Within r2SCAN meta-GGA, Zn/Si co-substituted wurtzite GaN with cation-site fractions of 8.33% Zn and 8.33% Si (zero external stress, random alloy modelled by one Ga₄₀Zn₄Si₄N₄₈ SQS) (remark: not checked against measurements) is found to have a static dielectric constant perpendicular to c at fixed strain of 9.87 and a static dielectric constant parallel to c at constant strain, ε∥^S of 10.99.
Mg/Hf co-substituted wurtzite AlN with cation-site fractions of 12.5% Mg and 12.5% Hf (zero external stress, random alloy modelled by one Al₃₆Mg₆Hf₆N₄₈ SQS) was studied in HSE06 hybrid DFT, where its static dielectric constant perpendicular to c at fixed strain equals 8.54 and its static dielectric constant parallel to c at constant strain, ε∥^S equals 12.10.
Ca/Ta co-substituted wurtzite GaN with cation-site fractions of 25% Ca and 12.5% Ta (zero external stress, random alloy modelled by one Ga₃₀Ca₁₂Ta₆N₄₈ SQS) was studied in DFT-LDA (remark: not checked against measurements), where its static dielectric constant perpendicular to c at fixed strain equals 12.51 and its static dielectric constant parallel to c at constant strain, ε∥^S equals 14.34.
wurtzite Al0.75Sc0.25N with Ga on 8.33% of the cation sites ((0001) film at -2% biaxial strain, one quasi-random Al32Sc12Ga4N48 cell) was studied in DFT-LDA (remark: not checked against measurements), where its static dielectric constant perpendicular to c at fixed strain equals 9.35 and its static dielectric constant parallel to c at constant strain, ε∥^S equals 11.43.
Zn/Hf co-substituted wurtzite GaN with cation-site fractions of 16.7% Zn and 16.7% Hf ((0001) film, εxx = εyy = 0%, single SQS cell (Ga₃₂Zn₈Hf₈N₄₈)) was studied in r²SCAN+rVV10 (remark: not checked against measurements), where its static dielectric constant perpendicular to c at fixed strain equals 10.72 and its static dielectric constant parallel to c at constant strain, ε∥^S equals 13.39.
Li/Sc co-substituted wurtzite ZnO with cation-site fractions of 8.33% Li and 8.33% Sc (zero external stress, random alloy modelled by one Zn₄₀Li₄Sc₄O₄₈ SQS) was studied in r²SCAN+rVV10 (remark: not checked against measurements), where its static dielectric constant perpendicular to c at fixed strain equals 8.65 and its static dielectric constant parallel to c at constant strain, ε∥^S equals 11.11.
Zn/Sn co-substituted wurtzite GaN with cation-site fractions of 4.17% Zn and 4.17% Sn (zero external stress, random alloy modelled by one Ga₄₄Zn₂Sn₂N₄₈ SQS) was studied in DFT-LDA (remark: not checked against measurements), where its static dielectric constant perpendicular to c at fixed strain equals 10.01 and its static dielectric constant parallel to c at constant strain, ε∥^S equals 11.07.
Within DFT-LDA, wurtzite AlN with Sc on 41.7% of the cation sites ((0001) film at +2% biaxial strain, one quasi-random Al28Sc20N48 cell) (remark: not checked against measurements) is found to have a static dielectric constant perpendicular to c at fixed strain of 10.48 and a static dielectric constant parallel to c at constant strain, ε∥^S of 21.69.
wurtzite GaN with Zn on 16.7% of the cation sites and Ti on 16.7% of the cation sites ((0001) film at 0% biaxial strain, one quasi-random Ga32Zn8Ti8N48 cell) was studied in DFT-LDA (remark: not checked against measurements), where its static dielectric constant perpendicular to c at fixed strain equals 11.75 and its static dielectric constant parallel to c at constant strain, ε∥^S equals 13.66.
wurtzite AlN containing 33.3 at.% gadolinium relative to total cations ((0001) film, εxx = εyy = +1%, single SQS cell (Al₃₂Gd₁₆N₄₈)) was studied in DFT-LDA (remark: not checked against measurements), where its static dielectric constant perpendicular to c at fixed strain equals 11.29 and its static dielectric constant parallel to c at constant strain, ε∥^S equals 14.77.
wurtzite Al₀.₆₇Sc₀.₃₃N containing 16.7 at.% yttrium relative to total cations ((0001) film, εxx = εyy = -1%, single SQS cell (Al₂₄Sc₁₆Y₈N₄₈)) was studied in r²SCAN+rVV10 (remark: not checked against measurements), where its static dielectric constant perpendicular to c at fixed strain equals 10.54 and its static dielectric constant parallel to c at constant strain, ε∥^S equals 14.76.
Within DFT-LDA, Ca/Ge co-substituted wurtzite AlN with cation-site fractions of 4.17% Ca and 4.17% Ge (zero external stress, random alloy modelled by one Al₄₄Ca₂Ge₂N₄₈ SQS) is found to have a static dielectric constant perpendicular to c at fixed strain of 8.35 and a static dielectric constant parallel to c at constant strain, ε∥^S of 9.88.
wurtzite Al0.67Sc0.33N with Ge on 12.5% of the cation sites and compensating vacancies on 4.17% of the cation sites (stress-free, one quasi-random Al24Sc16Ge6N48 cell) was studied in r²SCAN+rVV10, where its static dielectric constant perpendicular to c at fixed strain equals 9.92 and its static dielectric constant parallel to c at constant strain, ε∥^S equals 13.16.
Within DFT (PBEsol), wurtzite ZnO with Ca on 8.33% of the cation sites ((0001) film at +2% biaxial strain, one quasi-random Zn44Ca4O48 cell) (remark: not checked against measurements) is found to have a static dielectric constant perpendicular to c at fixed strain of 10.02 and a static dielectric constant parallel to c at constant strain, ε∥^S of 11.50.
Zn/Hf co-substituted wurtzite Al₀.₆₇Sc₀.₃₃N with cation-site fractions of 2.08% Zn and 2.08% Hf (zero external stress, random alloy modelled by one Al₃₀Sc₁₆HfZnN₄₈ SQS) was studied in r2SCAN meta-GGA, where its static dielectric constant perpendicular to c at fixed strain equals 9.61 and its static dielectric constant parallel to c at constant strain, ε∥^S equals 13.54.
Within r2SCAN meta-GGA, wurtzite Ga0.75Sc0.25N with Y on 12.5% of the cation sites (stress-free, one quasi-random Ga30Sc12Y6N48 cell) (remark: not checked against measurements) is found to have a static dielectric constant perpendicular to c at fixed strain of 11.23 and a static dielectric constant parallel to c at constant strain, ε∥^S of 15.09.